Compound, Case, Functional, Remark, ¹⁷O C_Q [MHz], Quadrupole asymmetry parameter η
underdense amorphous InGaZnO₄ of density 5.53 g/cm³, "O atom (bonded to 2 In and 2 Zn at 1.92 to 2.12 Å), pristine, quenched model 2", DFT (r2SCAN), such values missed their lab check; a learned potential made the glass, -1.50, 0.27